Calculated properties

r2SCAN+rVV10 run on Nb-doped 2H-MoS₂ (P63/mmc, 12.5% of Mo sites substituted, 2.3×10²¹ cm⁻³), bulk layered crystal, periodic array of neutral dopants, at the undoped r2SCAN+rVV10 lattice, site symmetry -6m2 (remark: not checked against measurements) finished: mean nearest-neighbour distance of niobium = 2.431 angstrom, displacement of the Nb atom from its ideal lattice site = 0.00 angstrom, mean bond distance between the atom to be replaced and its first neighbours in the perfect host crystal = 2.405 angstrom